DFT results

Calculations on MgCa$_2$F$_6$ (space group P$\bar{3}$1m) with DFT (PBEsol) (remark: without LO-TO splitting) yield a top zone-centre optical mode of 426 cm-1.

With PET-OMAD-S (machine-learned potential), we obtain for BaSr$_2$S$_3$ (space group P$\bar{3}$m1) (remark: without LO-TO splitting) a top zone-centre optical mode of 255 cm-1.

With rVV10, we obtain for Sn$_3$TeSe$_8$ (space group R$\bar{3}$m) (+1.5% [11$\bar{2}$0]/[0001] shear strain) (remark: without LO-TO splitting) a top zone-centre optical mode of 222 cm-1.

Calculations on SnB2TiS6 (space group R-3) (+1% biaxial strain in the (0001) plane, other dimensions held) with DFT (r2SCAN) (remark: without LO-TO splitting) yield a top zone-centre optical mode of 799 cm-1.

With DFT (PBEsol), we obtain for AuIn (space group I4$_1$/amd) (remark: without LO-TO splitting) a top zone-centre optical mode of 143 cm-1.

Calculations on In$_2$Al$_4$AsSb$_5$ (space group P3m1) (at the lattice parameters of Ga$_2$Al$_4$AsSb$_5$) with DFT (r2SCAN) (remark: without LO-TO splitting) yield a top zone-centre optical mode of 374 cm-1.

With SevenNet-0 (machine-learned potential), we obtain for Bi$_4$Se$_3$O$_4$ (space group Amm2) (biaxial ε$_∥$ = -2.4%, (010) plane) (remark: without LO-TO splitting) a top zone-centre optical mode of 374 cm-1.

With DFT (PBEsol), we obtain for Ac$_2$SH$_4$ (space group R$\bar{3}$m) (remark: without LO-TO splitting) a top zone-centre optical mode of 1113 cm-1.